DFT results

Calculations on Fe3Co2Pd in P4/mmm with r2SCAN yield a volume per atom of 12 Å^3/atom.
With HSE06, we obtain for Ag replacing Ru (site 1 of 3) in tetragonal Ru2Ge3 (doped with 6.25% silver) a calculated gap between the highest occupied and lowest unoccupied levels of 0.000 eV.